| Crystal | Space group | Theory | Remark | Maximum zone-center phonon frequency (no LO-TO splitting) [1/cm] |
|---|---|---|---|---|
| AuCdAs | P3m1 | r²SCAN | without LO-TO splitting | 139 |